According to r²SCAN ΔSCF on r²SCAN+rVV10 geometries, a surface Mo atom (bonded to 10 Mo, and to Cl of the adsorbate; level with the adsorbate-free surface's top heavy atom; one of 2 alike) beside the adsorbed product of the step HfCl4 → HfCl3* + Cl* on clean (110) surface of molybdenum (coverage 0.89 per nm²) (remark: its lab check passed, but had no case like this; the product may have lower forms) has a Mo 3d5/2 binding energy (referenced to the Fermi level, calibrated to one measured line) of 227.72 eV, a Mo 3d5/2 binding energy shift relative to the substrate peak of -0.17 eV, an initial-state component of the Mo 3d5/2 binding energy shift with respect to the substrate line of 0.00 eV and a final-state contribution to the Mo 3d5/2 core-level shift relative to the substrate peak of -0.17 eV.